DFT results

formula, symmetry, method, calculated least direct gap [eV]
CsNaGa2Sb8, "Pmn21, #31", hybrid DFT (HSE06), 0.81
CuBe4O5, "P42/mmc, #131", r²SCAN+U, 1.89
Ca3Zn3Sb4, "I-43d, #220", hybrid DFT (HSE06), 1.10
CsNaSnF6, Pbcn, hybrid DFT (HSE06), 7.84